compound  system  method  quadrupole coupling constant CQ(²⁷Al) [MHz]  quadrupolar asymmetry parameter ηQ  net spin within the atom's Voronoi cell [electrons]  site-projected net spin of s character (PAW sphere) [electrons]  p-orbital spin population in the atom's PAW sphere [electrons]  d-projected spin magnetization within the atom's PAW sphere [electrons]
2H-aluminium nitride  pair made of a Sc dopant on an Al site and the N self-interstitial, charge +1, spin 1, about Cs symmetry, nucleus: Al with 4 N at 1.86 to 1.90 Å, 4.34 Å from the atom with the most spin, mean of 2 alike  HSE06  -3.13  0.71  0.003  0.001  0.002  0.001